First-principles data

trigonal Cu2Al3 (11-20) [P-3m1], 6.1 Å film | EAM (force field) | surface energy: 1.10 J/m²
orthorhombic Ba4P2O (110) [Cmce], 9.7 Å film | PET-MAD-S 1.6 (machine-learned potential) | surface energy: 0.62 J/m²
tetragonal Ra2ZrO4 (001) [I4/mmm], 13.8 Å film | PBEsol | surface energy: 0.44 J/m²
Y2AuP2O [C2/m], (110) surface, 11.5 Å film | HSE06 (remark: doubtful: it includes the strain energy of another functional's geometry) | surface energy: 1.17 J/m²
hexagonal MgScPt (10-10) [P-62m], 12.3 Å film | PET-OMat-S (machine-learned potential) | surface energy: 1.09 J/m²
rhombohedral Mo2C (11-20) [R-3m], 10.4 Å film | WC (remark: doubtful: it includes the strain energy of another functional's geometry) | surface energy: 3.52 J/m²
monoclinic BaNb2O6 (010) [C2/m], 7.8 Å film | LDA (remark: doubtful: it includes the strain energy of another functional's geometry) | surface energy: 0.83 J/m²
L12 Pt3In (311) [Pm-3m], 3.6 Å film | r²SCAN | surface energy: 1.58 J/m²